First-principles data

Compound & Space group & Case & Functional & Remark & Result \\
\hline
ordered Hf0.5Zr0.5O2 & Pc, no. 7 & Si–Sr defect pair (Si_Hf–Sr_Hf), polar orthorhombic phase, Hf and Zr in alternate (001) planes, charge -2 & r2SCAN & such values missed their lab check & O 1s EB(defective) − EB(pristine) in the initial-state picture for an atom 4.1 Å from the defect centre -0.72 eV; O 1s EB(defective) − EB(pristine) in the initial-state picture for an atom 4.2 Å from the defect centre -0.60 eV \\
monoclinic HfO2 & P21/c & N on O's site next to interstitial Cu, charge +2, on the O site with 3 Hf at 2.04 to 2.14 Å & r2SCAN & such values missed their lab check & O 1s EB(defective) − EB(pristine) in the initial-state picture for an atom 3.1 Å from the defect centre 0.42 eV; O 1s EB(defective) − EB(pristine) in the initial-state picture for an atom 3.7 Å from the defect centre 0.44 eV; O 1s EB(defective) − EB(pristine) in the initial-state picture for an atom 3.8 Å from the defect centre 0.56 eV; O 1s EB(defective) − EB(pristine) in the initial-state picture for an atom 4.4 Å from the defect centre 0.61 eV; O 1s EB(defective) − EB(pristine) in the initial-state picture for an atom 5.2 Å from the defect centre 0.58 eV \\